Computed values

NbP [F-43m] by revPBE => formation enthalpy -0.09 eV atom⁻¹
Ga6P2AsSb3 [Pm] by PW91 => formation enthalpy -0.23 eV atom⁻¹